ZnCdMg2O4 [#156] was studied in DFT-PBE, where its reciprocal of the direction-averaged inverse hole effective mass equals 1.081 m_0, its Voigt–Reuss–Hill shear modulus equals 36.27 GPa, its VRH Young's modulus equals 98.02 GPa, its C11 equals 157.7 GPa and its C12 equals 83.85 GPa.
Within DFT-r2SCAN, a (10-10) slab of Al3In3SbP2As3 [#157] (6.2 Å thin film) is found to have a theoretical electronic band gap of 1.2 eV.
Within rSCAN, Te on the P site (TeP) in MoP (molybdenum phosphide) [#156] ((0001)-oriented, in-plane biaxial strain of -0.8%, 1 of 18 sites doped) is found to have an average DOS within approximately ±0.4 eV of the Fermi level of 0.357 states/eV per atom.
A (11-20) slab of MgS2 [#166] (15.9 Å thin film) was studied in DFT-r2SCAN, where its surface energy per unit area equals 0.7 J m⁻².
Within DFT (LDA), CuSnO2 [#99] (remark: doubtful: it relaxed to a cell whose proportions differ from the given one's by over 8%) is found to have an average DOS within approximately ±0.2 eV of the Fermi level of 0.470 states/eV per atom and a Fermi-surface average of vF of 3.329 10⁵ m/s.
The (110) surface of rutile GeO2 [P42/mnm] (12.5 Å film) was studied in PET-OMat-S (machine-learned potential), where its surface energy per unit area equals 0.8 J m⁻².
A neutral Ge vacancy in Mg2GeSiO6 [R3] (40-atom cell) was studied in DFT-PBE, where its mean outward relaxation of the nearest neighbours around the defect equals 0.201 Å and its largest displacement of a host atom equals 0.354 Å.
The (100) surface of Ga6P3Sb2As [C2] (12.3 Å film) was studied in PBE+D3(BJ) (remark: doubtful: it includes the strain energy of another functional's geometry), where its surface energy per unit area equals 0.8 J m⁻².
Within DFT-r2SCAN, Mg2Hg2TeSe3 [R3m] is found to have a theoretical largest Eg near the Fermi energy of 0.364 eV and a theoretical energy gap between occupied and unoccupied states of 0.364 eV.
Within DFT-PBE, a (110) slab of L10 FeNi [#123] (8.7 Å thin film) (remark: doubtful: it includes the strain energy of another functional's geometry) is found to have a surface energy per unit area of 2.4 J m⁻².
Cr on the Fe site (CrFe) in NiFe2 [#139] ((001)-oriented, in-plane biaxial strain of -2%, 1 of 18 sites doped) was studied in DFT-PBE (remark: doubtful), where its average DOS within approximately ±0.4 eV of the Fermi level equals 0.863 states/eV per atom, its spin polarisation in the vicinity of the Fermi level equals -17.76 %, its net spin magnetization integrated over the cell equals 43.47 μB and its largest atomic spin magnetic moment equals 2.470 μB.
Cd3Zn2MgO6 [#5] was studied in DFT-PBEsol, where its E_f equals -1.4 eV per atom.